At the AM05+SOC level, orthorhombic MnCoSi (Pnma) (+3% biaxial strain in the (001) plane) shows a net spin moment of 1.14 μ_B/atom.
According to PBEsol, SrVF6 (R-3m, rhombohedral) (alternating spin-up and spin-down (10-10) planes) has a net spin moment of 0.00 μ_B/atom.
According to PBEsol, Sc2TiInO6 (R3, rhombohedral) has a net spin moment of 0.10 μ_B/atom.
According to PBEsol+SOC, SmAu2Ge2 (I4/mmm) has a net spin moment of 1.14 μ_B/atom.
At the r²SCAN level, W2Ru7Co (P3m1, trigonal) (applied [1-100]–[0001] shear of +4.5%) shows a net spin moment of 0.12 μ_B/atom.
At the HISS level, MnSe (P63/mmc, hexagonal) (up-down-up-down spin configuration) shows a net spin moment of 0.00 μ_B/atom.
According to LDA, Sc2FeIr (P4/mmm, tetragonal) has a net spin moment of 0.13 μ_B/atom.
At the HSE12s level, MnFe4Pt3Pd4 (Pmmm, orthorhombic) (applied [100]–[010] shear of +3%) (remark: not the ground state) shows a net spin moment of 1.70 μ_B/atom.
At the PBEsol level, CrNbCN (P4/mmm, tetragonal) (+0.8% (001) biaxial strain) shows a net spin moment of 0.00 μ_B/atom.
According to vdW-DF-C09, MnI3 (P63/mcm, hexagonal) has a net spin moment of 0.99 μ_B/atom.
At the PBEsol level, hcp Ni (P63/mmc, hexagonal) (remark: doubtful) shows a net spin moment of 0.59 μ_B/atom. When Ni (fcc, Fm-3m) is measured, the saturation moment per atom is 0.6 μB.
According to PBEsol, AgCo4Ni3 (P3m1, trigonal) (-0.75% (0001) biaxial strain) has a net spin moment of 1.04 μ_B/atom.